First-principles data

Calculations on a top Mn atom (originally bonded to 5 Cl) carrying 1 CO on (10-14) MnCl2 (1.58 nm² surface cell) with r²SCAN+rVV10 yield a Mn Bader charge of 1.43 e, an overall QTAIM (Bader) charge of the ligands of 0.01 e, a Mn atom outward displacement of 0.17 Å, a bond length from the Mn atom to its nearest bonded surface atom of 2.44 Å and a number of surface atoms still bonded to the Mn atom of 5.